r2SCAN meta-GGA predicts that Mn₂Ir₆B (space group Fm3̄m) has a log moment slope with log volume of 0.62 and a hydrostatic bulk modulus of 269 GPa.